Simulation summary

| Formula | Symmetry | Case | Functional | d(S–O) at the defect [angstrom] |
|---|---|---|---|---|
| monoclinic HfO2 | P21/c | S on O's site, charge +2, at a 3-fold site of O, C1 symmetry | HSE06 at r2SCAN's lattice | 1.691 |